a free-standing (0001) film of 6 cation layers cut from wurtzite (P63mc) ZnO (2×2 cell, with 4 × (F⁻ added on the positive face and H⁺ added on the negative face) per 36 Å² cell) was studied in r2SCAN+rVV10 (remark: not checked against measurements; the relaxation didn't fully converge; without spin, though a triplet is lower in r2SCAN+rVV10), where its change from the bulk in the spacing between cation layers 1 and 2 (counted from the polarization's positive face) equals 9.5 %, its change from the bulk in the spacing between cation layers 2 and 3 (counted from the polarization's positive face) equals 2.2 %, its change from the bulk in the spacing between cation layers 3 and 4 (counted from the polarization's positive face) equals 0.5 %, its change from the bulk in the spacing between cation layers 4 and 5 (counted from the polarization's positive face) equals 0.4 % and its change from the bulk in the spacing between cation layers 5 and 6 (counted from the polarization's positive face) equals 0.2 %.

Within r2SCAN+rVV10, an unsupported 6-cation-layer ZrO2 (110) slab cleaved from the tetragonal P42/nmc phase (indexed on a 3.6 × 3.6 × 5.2 Å cell, with 1 × (3 O replaced by 2 N) on each face per 26 Å² cell) (remark: not checked against measurements; it may have no barrier to the lower form; only metastable) is found to have a change from the bulk in the spacing between cation layers 1 and 2 (counted from the surface, mean of both faces) of -2.3 %, a change from the bulk in the spacing between cation layers 2 and 3 (counted from the surface, mean of both faces) of 0.3 % and a change from the bulk in the spacing between cation layers 3 and 4 (counted from the surface, mean of both faces) of -1.0 %.

a free-standing (010) film of 6 cation layers cut from antipolar orthorhombic (Pbca) HfO2 (indexed on a 10.0 × 5.2 × 5.0 Å cell, with 2 × (O replaced by NH) on each face per 50 Å² cell) was studied in r2SCAN+rVV10 (remark: not checked against measurements), where its change from the bulk in the spacing between cation layers 1 and 2 (counted from the surface, mean of both faces) equals -6.4 %, its change from the bulk in the spacing between cation layers 2 and 3 (counted from the surface, mean of both faces) equals 0.6 % and its change from the bulk in the spacing between cation layers 3 and 4 (counted from the surface, mean of both faces) equals 0.2 %.

Within r2SCAN+rVV10, an unsupported 8-cation-layer Hf0.5Zr0.5O2 (001) slab cleaved from the tetragonal P42/nmc phase (indexed on a 3.6 × 3.6 × 5.2 Å cell, Hf and Zr in alternate planes, with 2 × (O replaced by 2 F) on each face per 26 Å² cell) (remark: not checked against measurements; it may have no barrier to the lower form; only metastable) is found to have a change from the bulk in the spacing between cation layers 1 and 2 (counted from the face with the higher vacuum level) of 7.6 %, a change from the bulk in the spacing between cation layers 2 and 3 (counted from the face with the higher vacuum level) of -0.9 %, a change from the bulk in the spacing between cation layers 3 and 4 (counted from the face with the higher vacuum level) of -0.5 %, a change from the bulk in the spacing between cation layers 4 and 5 (counted from the face with the higher vacuum level) of -0.4 %, a change from the bulk in the spacing between cation layers 5 and 6 (counted from the face with the higher vacuum level) of -0.6 % and a change from the bulk in the spacing between cation layers 6 and 7 (counted from the face with the higher vacuum level) of -1.1 %.